monoclinic cobalt(II) pyroarsenate [Cc] by r2SCAN+U -> mass loss as O2 in the first decomposition step 2.8 %
tetragonal Ni9Ge [P4/mmm] by r²SCAN (remark: the magnetic order is undecided) -> total magnetic moment per atom 0.51 μ_B/atom
(110)-oriented triclinic BaC3P3O9NH10 surface [P-1] by r²SCAN -> surface formation energy 0.27 J m⁻²
UNb3 [P4/nmm] by r²SCAN -> volumetric mass density 11.54 g/cm3, energy relative to the most stable decomposition products 61 meV per atom, cohesion energy 6.13 eV atom⁻¹, density of states at the Fermi level 1.50 per eV per atom